First-principles data

Formula & System & Theory & Remark & Quadrupole coupling C_Q of ¹⁷O [MHz] & Field-gradient asymmetry η \\
\hline
amorphous InGaZnO$_{4}$ (a-InGaZnO$_{4}$) & O atom (bonded to 2 In and 1 Ga; 2.57 Å from the defect) at interstitial H (charge -1; as H on metal; nearest metals Ga at 1.8 Å, In at 1.9 Å, Ga at 2.7 Å, Zn at 3.0 Å and In at 3.1 Å) & DFT-r2SCAN & such values missed their lab check; a learned potential made the glass; usually not the lowest form at this charge & 5.77 & 0.28 \\